Calculated properties

HISS run on tetragonal La9Ru4In5 (space group I4/mmm), Zn replacing In (Zn_In) (8-fold site), site fraction 1/10 finished: density of states within about 0.4 eV of the Fermi level = 0.498 states/eV per atom